## O_i point defect near the interface of a-HfO₂ on a-Al₂O₃, 5.8 Å into the amorphous HfO2 from interface 1, bonded to 3 Hf + 1 O at charge +2, bonded to 4 Hf at charge -2
HSE results
remark: one site in one model; a metastable level; the glass itself may hold the carrier; this method missed its lab check; includes rebonding
Franck–Condon (vertical) transition level from charge +1 to 0, above Ev of a-HfO₂: 3.21 eV
E_relax after vertical transition (+1 → 0): 2.31 eV
ΔQ (+1/0): 20.7 amu^½ Å